Simulation summary

## CuAg4Au5 (P4/mmm)
DFT (r2SCAN) results
V/N: 16.8 Å^3/atom